{"formula": "As4BeCaSi2", "sg": "I-4, No. 82", "xc": "r2SCAN meta-GGA", "computed band gap [eV]": 1.1}
{"formula": "cubic perovskite O3SiSr", "xc": "HSE06 hybrid DFT", "computed band gap [eV]": 4.7}
{"formula": "AsCdK", "sg": "P4/nmm, No. 129", "xc": "G0W0 with spin-orbit coupling", "computed band gap [eV]": 0.9}
{"formula": "KCuO2", "sg": "Cmcm", "xc": "HSE06 hybrid DFT", "computed band gap [eV]": 3.0}
{"formula": "O4Ti2V", "sg": "Imma, No. 74", "xc": "HSEsol", "computed band gap [eV]": 1.8}
{"formula": "GaNZr2", "sg": "P63/mmc, No. 194", "xc": "HSE06 hybrid DFT", "computed band gap [eV]": 0.0}
{"formula": "Be2Te3Zn", "sg": "Imm2, No. 44", "xc": "HSE06+D3", "computed band gap [eV]": 2.5}
{"formula": "BeSiTa2", "sg": "P21/m, No. 11", "xc": "r2SCAN meta-GGA", "computed band gap [eV]": 0.0}